DFT results

formula & symmetry & theory & magnetic moment [Bohr magnetons per atom] \\
\hline
tetragonal Ni3Co3FeHf & P4mm, no. 99 & DFT (LDA) & 0.9 \\